Calculated properties

crystal	system	method	remark	oxygen-17 quadrupolar coupling C_Q [MHz]
amorphous InGaZnO4	O atom (bonded to 2 In, 1 Ga and 1 Zn; 3.93 Å from the defect) at an O vacancy (charge +2; the missing O was bonded to 2 In and 1 Zn; nearest metals In at 2.0 Å, In at 2.1 Å, Zn at 2.8 Å, Zn at 3.5 Å and Ga at 3.6 Å)	HSE06 on r2SCAN geometries	such values missed their lab check; a learned potential made the glass; includes a lasting rearrangement of the glass	1.32